Calculated properties

crystal & space group & system & measured & theory & remark & computed band gap [eV] \\
\hline
K₂Li₄UO₆ & P-3m1, trigonal & - & - & HSE & - & 4.06 \\
Mo₄PtNi & P2/m, monoclinic & - & - & HSEsol & - & 0.00 \\
Au₃InSb₂ & Cmcm, orthorhombic & +2% [100] uniaxial strain & - & HSE & - & 0.00 \\
B1 yttrium(III) nitride & - & +1.5% [001] uniaxial strain & unstrained YN (Fm-3m): band gap 1.5 eV & HSE & - & 1.06 \\
BaSrMgGa₂Sb₄ & Cm, monoclinic & with the lattice vectors of BaSrMgGa₂As₄ & - & GGA-PBEsol & - & 0.00 \\
IrSi & P21/c & - & - & BEEF-vdW & - & 0.00 \\
PbMgS₂ & I-42d, tetragonal & - & - & SCAN & - & 1.34 \\
SnPt3S8 & P-3m1 & - & - & r2SCAN-L & - & 0.70 \\
Cs₂RbKCd₄Sb₄ & C2/m, monoclinic & under 4 GPa pressure & - & HSE & - & 1.12 \\
MgCd3SeTe3 & P3m1 & -3.6% biaxial strain in the (0001) plane & - & GGA-PBEsol & - & 0.41 \\
In₅Al₃P₄Sb₄ & R3m, rhombohedral & biaxially strained by +0.8% in the (0001) plane & - & r²SCAN & - & 0.00 \\
TaW₃Se₈ & P-6m2, hexagonal & - & - & HSE06+D3(BJ) & - & 0.00 \\
HgInBr₄ & P-1, triclinic & with the lattice vectors of HgGaBr₄ & - & GW (G₀W₀@r2SCAN) & - & 3.94 \\
LaY₃Co₂In₂ & Cm, monoclinic & biaxially strained by +2% in the (001) plane & - & r²SCAN & - & 0.00 \\
cubic Heusler Mn3Ge & Fm-3m & - & Mn3Ge (phase not stated): band gap 0 eV (a metal, no gap) & GGA-PBEsol & doubtful & 0.00 \\
Mo₇Co₆ & R-3m, rhombohedral & +1.5% [1-100] uniaxial strain & - & HSE & - & 0.00 \\
Ru₆PtNi₂ & P-3m1, trigonal & with the lattice vectors of Fe₆PtNi₂ & - & PBEsol+SOC & - & 0.00 \\
SnTeS₄ & P2/m, monoclinic & +4.5% shear, axes [100] and [010] & - & PBEsol+D3(BJ) & - & 0.66 \\
YCdAl4 & F-43m & - & - & GGA-PBEsol & - & 0.00 \\
YBiO₄ & I4₁/amd, tetragonal & - & - & HSE & - & 2.49 \\
C₂H₄N₂O₂ & P2₁/c, monoclinic & - & - & TASK & - & 4.70 \\
KVCl₆ & F-43m, cubic & -2% [111] uniaxial strain & - & r²SCAN & - & 0.93 \\
K₄NiPtSe₄ & Cm, monoclinic & - & - & GW (G₀W₀@r2SCAN) & - & 1.74 \\
Pt₂Al₃ & P-3m1, trigonal & +2% strain along [11-20], no Poisson relaxation & - & HSE12s & - & 0.00 \\